Calculated properties

Crystal  Case  Method  Total net spin on fluorine atoms [electrons]  Total net spin on gallium atoms [electrons]  Total net spin on lithium atoms [electrons]  Total net spin on oxygen atoms [electrons]
beta-gallium oxide  fluorine–lithium defect pair (FO–LiGa), charge +1, spin 1, on the Ga site with 4 O at a mean 1.84 Å and the O site with 3 Ga at a mean 1.91 Å, about Cs symmetry  PBEsol on HSE06 geometries  0.00  -0.03  0.00  2.04